Relaxed structures from a DFT study of Si on Ge's site at the Lomer edge dislocation in Ge (Fd-3m)

They can include metastable forms and reference structures, such as a clean host or a free molecule. Learned potentials proposed many of the starting structures, and made any amorphous part.

The defect in the dipole's cell (Ge559Si), relaxed in r2SCAN:
560
Lattice="19.962 -20.1924 -2.0262 19.9653 20.1924 1.9898 0 0 16.0607" pbc="T T T"
Ge 20.044 -18.036 -0.018
Ge 18.167 -16.55 -0.017
Ge 22.15 -16.591 -0.021
Ge 20.487 -12.271 -0.019
Ge 24.499 -12.271 -0.024
Ge 16.584 -12.212 -0.014
Ge 12.656 -12.087 -0.012
Ge 10.643 -10.763 -0.01
Ge 14.66 -10.764 -0.014
Ge 18.557 -10.793 -0.016
Ge 22.497 -10.82 -0.022
Ge 26.568 -10.847 -0.025
Ge 8.647 -6.773 -0.008
Ge 12.642 -6.771 -0.012
Ge 16.518 -6.608 -0.014
Ge 20.394 -6.491 -0.019
Ge 24.429 -6.447 -0.022
Ge 28.558 -6.305 -0.027
Ge 32.661 -6.306 -0.03
Ge 10.643 -5.474 -0.01
Ge 6.783 -5.265 -0.008
Ge 14.506 -5.265 -0.012
Ge 18.354 -5.057 -0.017
Ge 22.334 -5.033 -0.02
Ge 34.817 -4.955 -0.031
Ge 26.402 -4.95 -0.021
Ge 30.609 -4.773 -0.029
Ge 9.399 -1.311 -0.009
Ge 11.891 -1.311 -0.01
Ge 5.635 -0.822 -0.004
Ge 15.653 -0.821 -0.016
Ge 1.604 -0.746 -0.002
Ge 19.686 -0.747 -0.018
Ge 23.727 -0.693 -0.021
Ge 37.491 -0.692 -0.036
Ge 27.831 -0.554 -0.026
Ge 33.387 -0.553 -0.032
Ge 19.678 -19.444 1.99
Ge 22.332 -15.157 1.987
Ge 18.353 -15.133 1.99
Ge 20.391 -13.699 1.988
Ge 24.423 -13.738 1.984
Ge 16.515 -13.583 1.994
Ge 10.644 -9.426 1.998
Ge 14.66 -9.425 1.994
Ge 18.558 -9.399 1.992
Ge 22.499 -9.367 1.986
Ge 26.57 -9.342 1.982
Ge 30.609 -9.334 1.979
Ge 8.631 -8.103 1.999
Ge 12.656 -8.102 1.996
Ge 16.585 -7.979 1.993
Ge 20.487 -7.919 1.989
Ge 24.5 -7.917 1.984
Ge 28.583 -7.825 1.981
Ge 10.645 -4.173 1.998
Ge 6.87 -3.903 2
Ge 14.421 -3.903 1.996
Ge 18.172 -3.64 1.99
Ge 22.156 -3.598 1.987
Ge 26.275 -3.485 1.987
Ge 34.949 -3.492 1.977
Ge 30.61 -3.236 1.978
Ge 8.872 -2.598 1.998
Ge 12.417 -2.6 1.998
Ge 5.191 -2.219 2.003
Ge 16.098 -2.218 1.992
Ge 20.049 -2.154 1.99
Ge 24.072 -2.109 1.987
Ge 37.146 -2.111 1.972
Ge 28.246 -1.957 1.988
Ge 32.976 -1.968 1.977
Ge 8.274 1.971 2.001
Ge 13.016 1.971 1.994
Ge 4.104 2.112 2.005
Ge 17.187 2.113 1.99
Ge 21.208 2.156 1.988
Ge 25.158 2.221 1.985
Ge 36.059 2.22 1.975
Ge 28.84 2.585 2.01
Ge 32.373 2.596 1.984
Ge 10.644 3.24 1.998
Ge 6.302 3.496 2.001
Ge 14.987 3.495 1.994
Ge 19.102 3.601 1.99
Ge 23.084 3.642 1.987
Ge 26.84 3.901 1.985
Ge 34.378 3.9 1.982
Ge 30.604 4.173 1.982
Ge 8.62 7.828 1.999
Ge 12.672 7.828 1.996
Ge 16.755 7.921 1.993
Ge 20.767 7.921 1.988
Ge 24.669 7.981 1.983
Ge 28.597 8.105 1.982
Ge 10.645 9.336 1.998
Ge 14.684 9.345 1.995
Ge 18.756 9.37 1.991
Ge 22.696 9.4 1.985
Ge 26.593 9.427 1.983
Ge 24.737 13.584 1.984
Ge 16.83 13.741 1.994
Ge 20.861 13.701 1.989
Ge 22.9 15.135 1.987
Ge 18.92 15.159 1.99
Ge 20.045 -18.036 3.997
Ge 18.167 -16.551 3.997
Ge 22.15 -16.591 3.994
Ge 20.487 -12.271 3.996
Ge 24.499 -12.27 3.991
Ge 16.584 -12.212 4.001
Ge 12.657 -12.086 4.003
Ge 10.643 -10.763 4.005
Ge 14.66 -10.764 4.002
Ge 18.557 -10.793 3.999
Ge 22.497 -10.82 3.993
Ge 26.568 -10.847 3.99
Ge 8.647 -6.773 4.007
Ge 12.642 -6.771 4.003
Ge 16.518 -6.608 4.001
Ge 20.393 -6.491 3.996
Ge 24.428 -6.449 3.991
Ge 28.559 -6.305 3.988
Ge 32.66 -6.306 3.985
Ge 10.643 -5.474 4.005
Ge 6.783 -5.265 4.007
Ge 14.506 -5.265 4.003
Ge 18.354 -5.057 3.998
Ge 22.334 -5.033 3.994
Ge 26.4 -4.953 3.99
Ge 34.818 -4.956 3.983
Ge 30.609 -4.772 3.987
Ge 9.399 -1.311 4.006
Ge 11.891 -1.311 4.005
Ge 5.634 -0.822 4.011
Ge 15.654 -0.821 3.999
Ge 1.601 -0.746 4.013
Ge 19.69 -0.746 3.997
Ge 23.736 -0.691 3.994
Ge 37.484 -0.692 3.98
Ge 27.868 -0.515 3.99
Ge 33.369 -0.545 3.984
Ge 7.864 0.555 4.009
Ge 13.425 0.556 4.002
Ge 3.758 0.694 4.013
Ge 17.531 0.695 3.998
Ge 21.575 0.748 3.995
Ge 25.613 0.827 3.992
Ge 35.606 0.823 3.981
Si 29.359 1.333 3.989
Ge 31.808 1.307 3.987
Ge 10.645 4.776 4.006
Ge 6.435 4.958 4.009
Ge 14.856 4.958 4.002
Ge 18.921 5.036 3.997
Ge 22.9 5.059 3.994
Ge 26.747 5.267 3.989
Ge 34.469 5.266 3.985
Ge 30.611 5.478 3.987
Ge 8.593 6.309 4.007
Ge 12.697 6.308 4.004
Ge 16.828 6.453 4.001
Ge 20.861 6.494 3.996
Ge 24.736 6.611 3.991
Ge 28.611 6.773 3.989
Ge 32.606 6.776 3.985
Ge 14.686 10.849 4.003
Ge 18.756 10.823 3.999
Ge 22.696 10.795 3.993
Ge 26.593 10.767 3.991
Ge 24.668 12.213 3.991
Ge 16.754 12.273 4.001
Ge 20.766 12.273 3.996
Ge 12.672 12.367 4.004
Ge 19.1 16.593 3.998
Ge 23.083 16.552 3.995
Ge 21.205 18.038 3.995
Ge 19.682 -19.444 6.005
Ge 22.332 -15.157 6.002
Ge 18.352 -15.133 6.005
Ge 20.391 -13.699 6.003
Ge 24.423 -13.738 5.999
Ge 16.513 -13.584 6.008
Ge 10.644 -9.427 6.013
Ge 14.661 -9.424 6.01
Ge 18.558 -9.399 6.007
Ge 22.499 -9.367 6
Ge 26.57 -9.342 5.997
Ge 30.609 -9.334 5.994
Ge 8.631 -8.103 6.015
Ge 12.656 -8.102 6.011
Ge 16.585 -7.979 6.009
Ge 20.487 -7.919 6.004
Ge 24.5 -7.917 5.999
Ge 28.583 -7.825 5.995
Ge 10.644 -4.173 6.013
Ge 6.87 -3.904 6.015
Ge 14.421 -3.903 6.011
Ge 18.172 -3.64 6.005
Ge 22.156 -3.598 6.001
Ge 26.274 -3.486 5.993
Ge 34.948 -3.492 5.99
Ge 30.609 -3.236 5.995
Ge 8.872 -2.598 6.013
Ge 12.417 -2.6 6.013
Ge 5.191 -2.219 6.018
Ge 16.098 -2.218 6.007
Ge 20.049 -2.154 6.005
Ge 24.072 -2.11 6.001
Ge 37.146 -2.111 5.987
Ge 28.244 -1.957 5.991
Ge 32.975 -1.968 5.99
Ge 8.274 1.971 6.016
Ge 13.016 1.971 6.009
Ge 4.104 2.112 6.02
Ge 17.187 2.113 6.005
Ge 21.209 2.156 6.002
Ge 25.157 2.221 5.999
Ge 36.059 2.22 5.988
Ge 28.839 2.586 5.964
Ge 32.374 2.595 5.989
Ge 10.644 3.24 6.013
Ge 6.302 3.496 6.016
Ge 14.987 3.495 6.01
Ge 19.102 3.601 6.005
Ge 23.084 3.643 6.002
Ge 26.84 3.901 5.992
Ge 34.378 3.901 5.989
Ge 30.605 4.172 5.992
Ge 8.62 7.828 6.014
Ge 12.672 7.828 6.012
Ge 16.755 7.921 6.008
Ge 20.767 7.921 6.003
Ge 24.668 7.981 5.999
Ge 28.597 8.105 5.996
Ge 10.645 9.336 6.013
Ge 14.684 9.345 6.01
Ge 18.756 9.37 6.007
Ge 22.696 9.4 6
Ge 26.593 9.427 5.998
Ge 24.737 13.584 5.999
Ge 16.829 13.741 6.008
Ge 20.861 13.701 6.004
Ge 22.899 15.134 6.002
Ge 18.92 15.159 6.005
Ge 20.046 -18.036 8.012
Ge 22.151 -16.591 8.009
Ge 18.168 -16.55 8.013
Ge 20.487 -12.271 8.011
Ge 24.499 -12.271 8.007
Ge 16.583 -12.213 8.015
Ge 12.655 -12.09 8.017
Ge 10.644 -10.764 8.02
Ge 14.658 -10.767 8.016
Ge 18.556 -10.794 8.014
Ge 22.497 -10.82 8.008
Ge 26.568 -10.847 8.004
Ge 8.647 -6.773 8.023
Ge 12.642 -6.771 8.019
Ge 16.518 -6.609 8.017
Ge 20.393 -6.491 8.011
Ge 24.428 -6.448 8.005
Ge 28.558 -6.305 8.003
Ge 32.661 -6.306 8
Ge 10.643 -5.474 8.021
Ge 6.783 -5.265 8.023
Ge 14.506 -5.265 8.018
Ge 18.354 -5.057 8.013
Ge 22.334 -5.033 8.009
Ge 26.402 -4.951 8.002
Ge 34.817 -4.955 7.998
Ge 30.609 -4.773 8.002
Ge 9.399 -1.311 8.021
Ge 11.891 -1.311 8.02
Ge 5.636 -0.822 8.026
Ge 15.653 -0.821 8.015
Ge 1.604 -0.746 8.028
Ge 19.686 -0.747 8.012
Ge 23.727 -0.693 8.009
Ge 37.492 -0.693 7.995
Ge 27.832 -0.554 8.005
Ge 33.387 -0.553 7.998
Ge 7.864 0.555 8.024
Ge 13.424 0.556 8.017
Ge 3.76 0.694 8.028
Ge 17.529 0.695 8.013
Ge 21.57 0.748 8.01
Ge 25.602 0.823 8.007
Ge 35.616 0.824 7.996
Ge 29.361 1.315 7.991
Ge 31.853 1.313 8
Ge 10.645 4.776 8.021
Ge 6.434 4.958 8.024
Ge 14.856 4.958 8.017
Ge 18.921 5.035 8.012
Ge 22.9 5.059 8.009
Ge 26.752 5.263 8.001
Ge 34.467 5.263 7.998
Ge 30.605 5.474 8
Ge 8.593 6.309 8.022
Ge 12.696 6.308 8.019
Ge 16.829 6.453 8.016
Ge 20.861 6.494 8.012
Ge 24.739 6.607 8.003
Ge 28.611 6.775 8.005
Ge 32.603 6.771 7.998
Ge 14.686 10.849 8.018
Ge 18.757 10.823 8.014
Ge 22.696 10.795 8.008
Ge 26.593 10.767 8.006
Ge 24.669 12.213 8.007
Ge 16.754 12.273 8.016
Ge 20.766 12.273 8.011
Ge 12.672 12.367 8.019
Ge 19.1 16.593 8.013
Ge 23.083 16.552 8.01
Ge 21.205 18.038 8.01
Ge 19.683 -19.444 10.02
Ge 22.332 -15.157 10.017
Ge 18.353 -15.132 10.021
Ge 20.392 -13.698 10.019
Ge 24.423 -13.738 10.014
Ge 16.515 -13.583 10.024
Ge 10.645 -9.428 10.028
Ge 14.659 -9.427 10.024
Ge 18.557 -9.4 10.022
Ge 22.499 -9.367 10.015
Ge 26.569 -9.342 10.012
Ge 30.608 -9.334 10.009
Ge 8.631 -8.104 10.03
Ge 12.656 -8.102 10.026
Ge 16.584 -7.981 10.023
Ge 20.486 -7.919 10.019
Ge 24.5 -7.917 10.013
Ge 28.582 -7.825 10.01
Ge 10.644 -4.173 10.028
Ge 6.87 -3.904 10.03
Ge 14.42 -3.904 10.026
Ge 18.171 -3.64 10.02
Ge 22.154 -3.599 10.017
Ge 26.269 -3.493 10.012
Ge 34.95 -3.494 10.006
Ge 30.61 -3.237 10.009
Ge 8.872 -2.598 10.028
Ge 12.417 -2.6 10.028
Ge 5.192 -2.219 10.034
Ge 16.097 -2.218 10.022
Ge 20.047 -2.154 10.02
Ge 24.069 -2.111 10.017
Ge 37.148 -2.111 10.002
Ge 28.239 -1.968 10.013
Ge 32.979 -1.969 10.006
Ge 8.274 1.971 10.031
Ge 13.016 1.971 10.025
Ge 4.104 2.112 10.036
Ge 17.186 2.113 10.02
Ge 21.207 2.156 10.017
Ge 25.157 2.22 10.015
Ge 36.06 2.221 10.004
Ge 28.836 2.601 10.005
Ge 32.38 2.6 10.009
Ge 10.644 3.24 10.028
Ge 6.302 3.496 10.031
Ge 14.986 3.496 10.025
Ge 19.101 3.601 10.02
Ge 23.083 3.642 10.017
Ge 26.834 3.906 10.011
Ge 34.382 3.905 10.008
Ge 30.608 4.175 10.009
Ge 8.62 7.828 10.03
Ge 12.672 7.828 10.027
Ge 16.755 7.921 10.023
Ge 20.768 7.921 10.018
Ge 24.671 7.978 10.012
Ge 28.597 8.105 10.012
Ge 10.645 9.336 10.028
Ge 14.685 9.345 10.025
Ge 18.756 9.37 10.022
Ge 22.698 9.398 10.015
Ge 26.593 9.426 10.013
Ge 24.737 13.584 10.014
Ge 16.829 13.741 10.023
Ge 20.861 13.7 10.019
Ge 22.9 15.134 10.017
Ge 18.92 15.159 10.02
Ge 20.046 -18.036 12.028
Ge 18.168 -16.55 12.028
Ge 22.151 -16.591 12.025
Ge 20.487 -12.271 12.027
Ge 24.499 -12.27 12.022
Ge 16.583 -12.213 12.033
Ge 12.655 -12.09 12.035
Ge 10.644 -10.764 12.036
Ge 14.659 -10.766 12.033
Ge 18.556 -10.794 12.03
Ge 22.497 -10.819 12.024
Ge 26.568 -10.846 12.02
Ge 8.647 -6.773 12.037
Ge 12.642 -6.772 12.034
Ge 16.517 -6.609 12.031
Ge 20.393 -6.492 12.026
Ge 24.426 -6.451 12.022
Ge 28.558 -6.306 12.018
Ge 32.661 -6.307 12.016
Ge 10.643 -5.474 12.036
Ge 6.783 -5.265 12.038
Ge 14.506 -5.265 12.033
Ge 18.353 -5.057 12.028
Ge 22.333 -5.034 12.025
Ge 26.399 -4.955 12.02
Ge 34.818 -4.956 12.014
Ge 30.609 -4.774 12.016
Ge 9.398 -1.311 12.036
Ge 11.891 -1.311 12.035
Ge 5.636 -0.822 12.041
Ge 15.653 -0.821 12.03
Ge 1.604 -0.746 12.043
Ge 19.685 -0.746 12.028
Ge 23.726 -0.693 12.025
Ge 37.492 -0.692 12.01
Ge 27.83 -0.554 12.021
Ge 33.388 -0.553 12.013
Ge 7.864 0.555 12.039
Ge 13.424 0.556 12.032
Ge 3.76 0.694 12.043
Ge 17.528 0.695 12.028
Ge 21.569 0.748 12.025
Ge 25.601 0.823 12.023
Ge 35.616 0.824 12.012
Ge 29.362 1.314 12.018
Ge 31.854 1.313 12.017
Ge 10.645 4.776 12.036
Ge 6.435 4.959 12.039
Ge 14.856 4.958 12.032
Ge 18.921 5.036 12.028
Ge 22.901 5.059 12.024
Ge 26.748 5.266 12.02
Ge 34.469 5.266 12.015
Ge 30.609 5.475 12.017
Ge 8.593 6.309 12.037
Ge 12.696 6.308 12.034
Ge 16.828 6.453 12.031
Ge 20.861 6.493 12.027
Ge 24.737 6.61 12.021
Ge 28.612 6.773 12.02
Ge 32.605 6.774 12.015
Ge 14.686 10.849 12.033
Ge 18.757 10.823 12.029
Ge 22.698 10.793 12.023
Ge 26.593 10.766 12.021
Ge 24.669 12.213 12.022
Ge 16.754 12.273 12.031
Ge 20.767 12.272 12.026
Ge 12.672 12.367 12.034
Ge 19.102 16.593 12.028
Ge 23.084 16.552 12.025
Ge 21.206 18.038 12.025
Ge 19.682 -19.444 14.035
Ge 22.332 -15.157 14.033
Ge 18.352 -15.133 14.036
Ge 20.391 -13.699 14.034
Ge 24.423 -13.738 14.029
Ge 16.513 -13.585 14.041
Ge 10.644 -9.427 14.043
Ge 14.661 -9.425 14.039
Ge 18.558 -9.399 14.037
Ge 22.499 -9.367 14.032
Ge 26.57 -9.342 14.028
Ge 30.608 -9.333 14.025
Ge 8.631 -8.103 14.045
Ge 12.656 -8.102 14.041
Ge 16.585 -7.979 14.039
Ge 20.487 -7.919 14.035
Ge 24.501 -7.916 14.031
Ge 28.582 -7.825 14.026
Ge 10.644 -4.173 14.043
Ge 6.87 -3.904 14.045
Ge 14.42 -3.904 14.041
Ge 18.171 -3.64 14.035
Ge 22.154 -3.599 14.032
Ge 26.269 -3.493 14.028
Ge 34.951 -3.494 14.021
Ge 30.611 -3.238 14.024
Ge 8.872 -2.598 14.044
Ge 12.417 -2.6 14.043
Ge 5.192 -2.219 14.049
Ge 16.097 -2.218 14.038
Ge 20.047 -2.154 14.035
Ge 24.069 -2.111 14.032
Ge 37.148 -2.111 14.017
Ge 28.239 -1.969 14.027
Ge 32.979 -1.969 14.021
Ge 8.274 1.971 14.047
Ge 13.016 1.971 14.04
Ge 17.186 2.113 14.036
Ge 21.207 2.156 14.033
Ge 25.157 2.22 14.031
Ge 36.06 2.221 14.02
Ge 28.836 2.601 14.031
Ge 32.38 2.599 14.025
Ge 10.644 3.24 14.044
Ge 6.302 3.496 14.047
Ge 14.986 3.496 14.04
Ge 19.101 3.601 14.036
Ge 23.083 3.642 14.033
Ge 26.834 3.905 14.028
Ge 34.382 3.905 14.024
Ge 30.608 4.175 14.025
Ge 8.62 7.828 14.045
Ge 12.672 7.828 14.042
Ge 16.755 7.921 14.039
Ge 20.768 7.921 14.034
Ge 24.67 7.979 14.031
Ge 28.597 8.105 14.027
Ge 10.645 9.336 14.043
Ge 14.685 9.345 14.04
Ge 18.756 9.37 14.037
Ge 22.697 9.399 14.031
Ge 26.593 9.427 14.029
Ge 24.737 13.584 14.029
Ge 16.83 13.74 14.039
Ge 20.862 13.7 14.034
Ge 22.9 15.134 14.032
Ge 18.921 15.159 14.035
Ge 4.104 2.112 14.051
Ge 13.424 0.556 16.047
Ge 17.529 0.695 16.043
Ge 21.569 0.748 16.04
Ge 25.603 0.823 16.039
Ge 35.616 0.823 16.027
Ge 29.362 1.313 16.044
Ge 31.854 1.313 16.033
Ge 14.856 4.958 16.047
Ge 18.921 5.035 16.043
Ge 22.901 5.059 16.04
Ge 26.752 5.263 16.038
Ge 34.466 5.263 16.034
Ge 30.605 5.474 16.034
Ge 12.696 6.308 16.05
Ge 16.829 6.453 16.046
Ge 20.861 6.494 16.042
Ge 24.739 6.607 16.039
Ge 28.611 6.775 16.034
Ge 32.603 6.772 16.033
Ge 14.686 10.849 16.048
Ge 18.757 10.823 16.045
Ge 22.696 10.794 16.038
Ge 26.593 10.766 16.036
Ge 24.669 12.213 16.037
Ge 16.754 12.273 16.046
Ge 20.766 12.273 16.041
Ge 12.672 12.367 16.05
Ge 19.102 16.593 16.043
Ge 23.084 16.552 16.04
Ge 21.206 18.038 16.041
Ge 7.864 0.555 16.054
Ge 3.76 0.694 16.058
Ge 10.645 4.776 16.051
Ge 6.434 4.958 16.055
Ge 8.593 6.309 16.052
